At the r²SCAN level, orthorhombic Sn<sub>2</sub>Rh(311) [Cmce] (top layer Sn, then 2 Sn) shows an outward relaxation of surface Sn atoms relative to the slab center of 0.14 angstrom.
At the r²SCAN level, monoclinic AlGd<sub>2</sub>Ge<sub>2</sub>(100) [C2/c] (top layer half a layer of Al, then Ge) shows an outward relaxation of surface Al atoms relative to the slab center of -0.41 angstrom.